{"compound": "amorphous InGaZnO4", "system": "Zn atom (bonded to 4 O at 1.87 to 2.19 Å) (the lower in coupling of 2 such), defect-free, quenched sample 2", "method": "r2SCAN", "remark": "such values missed their lab check; a learned potential made the glass", "quadrupole coupling C_Q of ⁶⁷Zn [MHz]": -31.4, "field-gradient asymmetry η": 0.37}